Zn4SSe3 [P3m1, #156], at 1.5 GPa by HSE06 => lowest Γ-point phonon frequency excluding acoustic modes (imaginary reported as negative) 44.08 cm⁻¹
InAl4As2Sb3 [Cm], +1% uniaxial strain along [010] by PET-OMAD-S+D3(BJ) (machine-learned potential) (remark: without LO-TO splitting) => top zone-centre optical mode 349 cm⁻¹
InBPAs [Pmm2, #25] by r²SCAN => E_f 0.04 eV atom⁻¹
Cu2HgSiSeS2Te [Cm], -1.5% uniaxial strain along [100] by HSE06 => lowest Γ-point phonon frequency excluding acoustic modes (imaginary reported as negative) 20.91 cm⁻¹